Computed values

With r2SCAN meta-GGA, we obtain for AlTi3N [Pm-3m, No. 221] (+3.6% strain along [001], no Poisson relaxation) a strain energy of 7.450 meV atom⁻¹ and a uniaxial stress σ (positive in tension) of 5.257 GPa.